First-principles data

[DFT (r2SCAN)] BaPt2Sn2 (#11): lightness (L*) = 83, a* = -3, colour coordinate b* = 17, chroma C* = 17
[DFT (r2SCAN)] TbRuGa3 (#221): average Bader charge of Tb = 1.48 e, average Bader charge of Ru = -0.97 e, average Bader charge of Ga = -0.17 e